First-principles data

| Formula | Symmetry | Case | Theory | Remark | Substitution energy [eV] |
|---|---|---|---|---|---|
| monoclinic HfZrO4 | Pc | Ti-for-Zr substitution (Ti(Zr)), sublattice concentration 1/4 | DFT (r2SCAN) | - | 1.66 |
| monoclinic WMoS2Se2 | Pm | Sb-for-Se substitution (Sb(Se)) (site 1 of 4), sublattice concentration 1/8 | optB88-vdW | doubtful: it includes the strain energy of another functional's geometry | 2.05 |
| monoclinic TaW7N8 | Pm | Bi-for-W substitution (Bi(W)) (site 1 of 7), sublattice concentration 1/14 | DFT-PBEsol | doubtful: the cell isn't fully relaxed | 0.67 |
| beta-brass (CuZn) | - | In-for-Zn substitution (In(Zn)), sublattice concentration 1/16 | PET-OMAD-S (machine-learned potential) | - | 0.49 |
| tetragonal Zr3GeO8 | I-42m | Sc-for-Zr substitution (Sc(Zr)) (8-fold site), sublattice concentration 1/6 | DFT-PBE | doubtful: it includes the strain energy of another functional's geometry | 2.60 |
| trigonal HgZnSe2 | P3m1 | Bi-for-Se substitution (Bi(Se)) (next to 3 Hg and 1 Zn), sublattice concentration 1/16 | DFT-PBEsol | - | 1.71 |
| SnPtSSe3 | P3m1 | Br substituting for S, 1 in 4 | r2SCAN+D3(BJ) | - | 0.09 |
| rhombohedral GaAlSbBi | R3m | Se-for-Sb substitution (Se(Sb)), sublattice concentration 1/7 | MACE-MPA-0+D3(BJ) (machine-learned potential) | - | -0.44 |
| gray Se | - | substitutional Sb dopant (Sb(Se)), sublattice concentration 1/27 | vdW-DF-C09 | doubtful: it includes the strain energy of another functional's geometry | -0.15 |
| Heusler VMn2Al | Fm-3m | Zn substituting for Al, 1 in 8 | PET-OMat-S (machine-learned potential) | - | 1.16 |
| trigonal Cd2HgS3 | P3m1 | P-for-S substitution (P(S)) (site 3 of 6), sublattice concentration 1/18 | DFT-PBEsol | - | 1.98 |
| La3YO6 | P3m1 | F substituting for O (site 4 of 6), 1 in 18 | DFT-PBEsol | - | 0.95 |
| cubic Ti3AlC | Pm-3m | La-for-Ti substitution (La(Ti)), sublattice concentration 1/24 | DFT-PBE | doubtful: it includes the strain energy of another functional's geometry | 3.51 |
| hexagonal ZnIn2S4 | P6_3mc | Fe-for-Zn substitution (Fe(Zn)), sublattice concentration 1/6 | r2SCAN+rVV10 | doubtful: it includes the strain energy of another functional's geometry | 1.07 |
| MgCdS2 | R-3m | Al substituting for Cd, 1 in 7 | DFT-PBEsol | - | -0.29 |
| cubic Fe7Co | Im-3m | Pt-for-Co substitution (Pt(Co)), sublattice concentration 1/4 | PET-OMat-S (machine-learned potential) | - | -0.21 |